orthorhombic sodium gallate (space group No. 61), aluminum at an interstitial site
functional: r2SCAN
voltage for inserting one aluminum atom: -0.71 V
effective volume of one added aluminum atom: 24.3 Å^3
net cell magnetic moment change ΔM for one added Al atom: 0.00 Bohr magnetons

rhombohedral LuRbSe2 (space group No. 166)
functional: r2SCAN+rVV10
bulk modulus K: 44 GPa

orthorhombic magnesium tellurite (space group No. 62)
functional: r2SCAN+U
crystal density: 5.47 g/cm³
formation energy with respect to competing phases: 62 meV/atom

CdIn2SnAs4 (space group I-42m)
functional: r2SCAN+rVV10
crystal density: 5.62 g/cm³
formation energy with respect to competing phases: 1 meV/atom
cohesive energy Ec: 3.05 eV atom⁻¹